Computed values

crystal	space group	theory	remark	enthalpy of mixing ΔH_mix from the C2 end members ScTaGa2Si2 and ScTaAl2Si2 [meV per atom]
ScTaAlGaSi2	C2	PBEsol	doubtful: it includes the strain energy of another functional's geometry	3.889